Calculated properties

DFT-r2SCAN run on Ba₃As₂O₈ (space group No. 166) finished: mass per unit volume = 5.57 g cm⁻³, decomposition energy (negative if stable) = -171 meV per atom, cohesive energy (E_coh) = 5.18 eV atom⁻¹ [experiment: density = 5.612 g/cm³ (trigonal)]
r²SCAN+U run on Mg₂TiO₅B (space group No. 55) finished: total magnetic moment per atom = 0.0 μ_B/atom
DFT-r2SCAN run on TiYSbO₆ (space group No. 149) finished: shear modulus of elasticity = 75 GPa, modulus of elasticity = 195 GPa
r²SCAN+rVV10 run on Al₂GeSe (space group No. 115) finished: shear modulus of elasticity = 37 GPa, modulus of elasticity = 93 GPa
DFT-r2SCAN run on WSc₃O₇ (space group No. 5), spin-paired calculation finished: mass per unit volume = 5.77 g cm⁻³, cohesive energy (E_coh) = 6.90 eV atom⁻¹
r²SCANh run on ZnCd₃S₄ (space group No. 215) finished: total magnetic moment per atom = 0.0 μ_B/atom
r²SCAN+rVV10 run on SnZnTl₂Te₄ (space group No. 121), (110) surface finished: γ_surf = 0.3 J/m^2
DFT-r2SCAN run on Pt₄Hf (space group No. 87) finished: mass per unit volume = 19.80 g cm⁻³, decomposition energy (negative if stable) = 151 meV per atom, cohesive energy (E_coh) = 6.61 eV atom⁻¹, electronic DOS g(EF) = 0.95 per eV per atom